First-principles data

When Ca2ZrPd9 (P4/mmm) is calculated with r2SCAN meta-GGA, the resistivity times mean free path along worst axis is 20.3 ×10⁻¹⁶ Ω m². We ran r2SCAN meta-GGA on ScCoC2 (P4/nmm) and found that its resistivity times mean free path along worst axis is 38.7 ×10⁻¹⁶ Ω m². When Sc6SiTe5 (C2/m) is calculated with r2SCAN meta-GGA, the resistivity times mean free path along worst axis is 29.2 ×10⁻¹⁶ Ω m² and the spin polarisation of current is -37 %. When Sc4PdCu2Zn (R-3m) is calculated with r2SCAN meta-GGA, the resistivity times mean free path along worst axis is 13.4 ×10⁻¹⁶ Ω m². We ran r2SCAN meta-GGA on MgPt2Ga (I4/mmm) and found that its resistivity times mean free path along worst axis is 20.1 ×10⁻¹⁶ Ω m². We ran r2SCAN meta-GGA on CoNi4Zn (P4/mmm) and found that its resistivity times mean free path along worst axis is 24.8 ×10⁻¹⁶ Ω m². We ran r2SCAN meta-GGA on YMg16Al12 (R3m) and found that its resistivity times mean free path along worst axis is 24.6 ×10⁻¹⁶ Ω m². When Sr3Ag3In (C2/m) is calculated with r2SCAN meta-GGA, the resistivity times mean free path along worst axis is 48.4 ×10⁻¹⁶ Ω m².